Simulation summary

[PBEsol] ordered Mg₀.₄Cd₀.₂Zn₀.₄Se(11-20) [R3m], d_slab = 8.2 Å: E_vac − E_VBM = 5.8 eV
[r2SCAN] TiAg₃NaTe₄ [P-43m]: unit-cell parameter a = 6.588 Å
[r2SCAN+SOC] Mo₁₁W [Immm], neutral missing Mo atom (VMo) (site 3 of 5), supercell size: 24 atoms: near-Fermi-level density of states (DOS, window half-width ≈ 0.4 eV) = 0.639 states/eV per atom
[r2SCAN+SOC] CrFe3Ir4 [I4/mmm], (100) surface, 3.7 Å film (remark: doubtful): E_vac − E_F = 5.0 eV